Formula  Space group  System  Method  Remark  Result
Pb2 U1  Cmmm  (1 0 0) facet, 6.7 Å thick film  HSE06  -  electronic density of states near the Fermi level (within about 0.2 eV) 0.421 states/eV per atom; spin polarization near the Fermi level -0.96 %
Cd1 Mg1 O3 Zn1  P-4m2  neutral zinc monovacancy (VZn), supercell of 48 atoms  vdW-DF-C09  -  total magnetic moment per cell 2 Bohr magnetons; max. atomic spin moment m$_s$ 0.442 Bohr magnetons
In3 Mg1 Y4  I4/mmm  (1 0 0) facet, 10.5 Å thick film  N12  doubtful: it includes the strain energy of another functional's geometry  surface energy 1.11 J m-2
Na2TlPS4  I-42m  (100) surface, 3.5 Å film  GGA-PBEsol  -  theoretical direct band gap 2.115 eV
Cl1 Hf2 Pd2 Te7  C2/m  close dopant pair  MS-PBEl  doubtful: it includes the strain energy of another functional's geometry  E(pair) − E(isolated defects) -0.179 eV
Al1 Ru4 Ti3  I4/mmm  (1 0 0) facet, 6.4 Å thick film  GGA-PBEsol  -  E$_{vac}$ − E$_F$ 4.67 eV
Cd1 Hg3 S2 Te2  R3m  (11-20) facet, 6.6 Å thick film  HSE06  -  theoretical band gap E$_g$ 1.66 eV
Al3 Ga1 In2 Se6  Cm  -  r2SCAN+D3(BJ)  -  effective mass of electrons 0.34 m_0
Bi1 Mo1 Ti4  C2/m  -  HSEsol  -  electronic density of states near the Fermi level (within about 0.2 eV) 0.397 states/eV per atom
Cu1 In1 La1  P-62m  (10-10) facet, 6.4 Å thick film  GGA-PBEsol  -  electronic density of states near the Fermi level (within about 0.2 eV) 0.981 states/eV per atom
Mg1 Pb1 S1 Se1  P-6m2  -  HSE06  -  theoretical band gap E$_g$ 1.21 eV
S8 Sb4 Si1  F-43m  -  HSE06  -  energy at which optical absorption first reaches 10 per micrometre 2.588 eV; reflectance R at λ = 589 nm 29.93 %; refractive index n (λ = 589 nm) 3.416; k (589 nm) 0.015; refractive index n (λ = 193 nm) 1.891; k (193 nm) 2.117
SrAl2Se4  Cccm  Hg substituting for Al, 1 in 16  GGA-PBEsol  -  substitutional energy 3.08 eV
Ag1 Ca1 La1 Se3  P2$_1$/m  neutral calcium monovacancy (VCa), supercell of 24 atoms  r²SCAN  -  mean outward NN displacement Δr around the defect 0.005 Å; largest host-atom relaxation distance 0.394 Å
TaIrO4  C2/m  (100) surface, 5.9 Å film  GGA-PBEsol  -  electron affinity χ 5.39 eV
N3 Y1 Zr2  I4/mmm  (0 0 1) facet, 20.9 Å thick film  GGA-PBEsol  -  electronic density of states near the Fermi level (within about 0.2 eV) 0.232 states/eV per atom
Al2 C1  P6$_3$/mmc  mercury dopant on an aluminum site (HgAl), site fraction 1/36  r²SCAN  -  lattice constant a 3.143 Å; cell length c 9.341 Å; mean dopant-site bond length (CN = 3) 2.460 Å; volumetric strain based on volume per atom 1.481 %
Co3 Ir4 Ru1  P4/mmm  (1 1 0) facet, 3.7 Å thick film  r²SCAN  -  net spin moment 1.22 μB/atom
Cl6 Na1 Sr2 Tl1  R3  zinc dopant on a thallium site (ZnTl), site fraction 1/4  GGA-PBEsol  -  total magnetic moment per cell 1 Bohr magnetons; max. atomic spin moment m$_s$ 0.422 Bohr magnetons
Ge2 Hf2 Ni1  C2/m  (0 1 0) facet, 3.9 Å thick film  LDA  doubtful: it includes the strain energy of another functional's geometry  surface energy 2.29 J m-2
Ba1 Bi1 Li1 Te3  P2$_1$/m  -  GGA-PBEsol  -  theoretical band gap E$_g$ 1.14 eV
Ti3InAl2  P4/mmm  -  rev-vdW-DF2  doubtful: it includes the strain energy of another functional's geometry  formation energy -0.33 eV per atom
Cd3 Hg2 S2 Te3  R3m  (11-20) facet, 8.8 Å thick film  r²SCAN  -  surface energy 0.18 J m-2
Ag14GaSn  Amm2  neutral Ag vacancy (site 5 of 7), 32-atom cell  SG4  -  electronic density of states near the Fermi level (within about 0.4 eV) 0.306 states/eV per atom